DFT-PBEsol gives hexagonal W3Mo5N8 [P-6m2, #187] a D(E) averaged from about 0.4 eV below to about 0.4 eV above E_F of 0.385 states/eV per atom.